Computed values

| Crystal | Space group | System | Method | d(Be–Se) of the most stretched bond at tensile strain ε = 12.5% [angstrom] | d(Be–Se) of the most stretched bond at tensile strain ε = 15% [angstrom] | d(Be–Se) of the most stretched bond at tensile strain ε = 17.5% [angstrom] | d(Be–Se) of the most stretched bond at tensile strain ε = 20% [angstrom] | d(Be–Se) of the most stretched bond at tensile strain ε = 22.5% [angstrom] | d(Be–Se) of the most stretched bond at tensile strain ε = 25% [angstrom] |
|---|---|---|---|---|---|---|---|---|---|
| BeSe | F-43m | under [100] uniaxial tensile stress | DFT (r2SCAN) | 2.297 | 2.314 | 2.331 | 2.349 | 2.368 | 2.388 |